r2SCAN meta-GGA predicts that Fe9 Hf1 Mo2 (R-3m) has a shear modulus of 98.2 GPa, a Young's modulus of 250 GPa, a Poisson ratio of 0.27, a density of 9.15 g/cm³, a hydrostatic bulk modulus of 184 GPa and a universal anisotropy index of 0.07. r2SCAN meta-GGA gives La1 Si3 V1 (P63/mmc) a shear modulus of 81.2 GPa, a Young's modulus of 191 GPa, a Poisson ratio of 0.17, a density of 4.97 g/cm³, a hydrostatic bulk modulus of 94.5 GPa and a universal anisotropy index of 0.15. r2SCAN meta-GGA predicts that LaAg2O4 (C2/c) has a shear modulus of 42.8 GPa, a Young's modulus of 116 GPa, a Poisson ratio of 0.36, a density of 7.20 g/cm³, a hydrostatic bulk modulus of 130 GPa and a universal anisotropy index of 0.80. r2SCAN meta-GGA gives Pt4 Si4 Sr1 Y1 (P4mm) a shear modulus of 44.8 GPa, a Young's modulus of 122 GPa, a Poisson ratio of 0.36, a density of 10 g/cm³, a hydrostatic bulk modulus of 142 GPa and a universal anisotropy index of 2.0.